DFT-r2SCAN run on SrBr2 (space group P4/n) finished: theoretical E_gap = 5.10 eV
r2SCAN+rVV10 run on rhombohedral MgInGaTe2Se2 (space group R3m) finished: V/N = 28.6 Å^3/atom